Simulation summary

tetragonal AgPt<sub>2</sub>B<sub>2</sub> (I4/mmm, No. 139) / DFT (r2SCAN) / ⟨q<sub>Bader</sub>⟩(Pt): -0.72 e / ⟨q<sub>Bader</sub>⟩(Ag): 0.02 e / ⟨q<sub>Bader</sub>⟩(B): 0.71 e
Ba2ZnB6O12 (P-1) / DFT (r2SCAN) / ⟨q<sub>Bader</sub>⟩(Ba): 1.69 e / ⟨q<sub>Bader</sub>⟩(Zn): 1.37 e / ⟨q<sub>Bader</sub>⟩(B): 2.41 e / ⟨q<sub>Bader</sub>⟩(O): -1.60 e